First-principles data

crystal, symmetry, system, theory, remark, formation energy [eV]
HfNb2TiO8, Pmm2, "neutral Ti-on-Nb antisite (site 1 of 2), 24-atom cell, from the pure elements", r²SCAN, -, -2.01
Li₅NBr₂, "Immm, #71", "neutral Br antisite on the N site (BrN), 40-atom cell, μi = μi(pure element)", vdW-DF-C09, doubtful: it includes the strain energy of another functional's geometry, 2.46
intermetallic LaAg₂Zn₁₀, "P-1, #2", "neutral Zn vacancy (VZn) (next to 2 Ag, 1 La and 11 Zn), 26-atom cell, μi = μi(pure element)", GGA-PBEsol, -, 1.10
Ca₂SnBiO₆ (calcium tin bismuth oxide), "R3, #146", "neutral Ca interstitial (Caᵢ), 30-atom cell, μi = μi(pure element)", SCAN+rVV10, doubtful: it includes the strain energy of another functional's geometry, -3.43
BaPtPdIn2, P4/nmm, "neutral In vacancy (4-fold site), 30-atom cell, from the pure elements", MACE-MPA-0 (machine-learned potential), -, 1.60
Ti₁₁Sb₅ (titanium antimonide), "C2, #5", "neutral interstitial B atom (Bᵢ), 32-atom host supercell, Sb-rich regime", PET-OMat-S (machine-learned potential), -, 1.36
intermetallic YScAgCu, "P4mm, #99", "neutral Ag antisite on the Y site (AgY), 32-atom cell, μi = μi(pure element)", r²SCAN, -, 0.72
Zn₃GeSb₄, "I-42m, #121", "neutral Ge antisite on the Zn site (GeZn) (site 1 of 2), 32-atom cell, μi = μi(pure element)", DFT-LDA, doubtful: it includes the strain energy of another functional's geometry, -0.42
MgMn₂Cl₆ (magnesium manganese chloride), "C2/m, #12", "neutral Mg vacancy (VMg), 36-atom cell, μi = μi(pure element)", HSE, not the ground state; doubtful: it includes the strain energy of another functional's geometry, 6.61
W₂Mo₃AlN₆ (tungsten molybdenum aluminum nitride), "P3m1, #156", "neutral W vacancy (VW) (site 2 of 2), 48-atom cell, μi = μi(pure element)", r2SCAN-L, doubtful: it includes the strain energy of another functional's geometry, 1.37
SnGeSi₄N₈, "I-4, #82", "neutral Ge interstitial (Geᵢ), 28-atom cell, μi = μi(pure element)", MS0, doubtful: it includes the strain energy of another functional's geometry, 7.28
intermetallic ScRhCoIn, "F-43m, #216", "neutral Sc vacancy (VSc), 32-atom cell, μi = μi(pure element)", PET-OMat-S (machine-learned potential), -, 3.75